First-principles data

* Ba6PtAu2P in R3: r2SCAN meta-GGA volume 42.4 Å³/atom
* Na4HgBi2 in R-3m, No. 166: r2SCAN+rVV10 volume 34.8 Å³/atom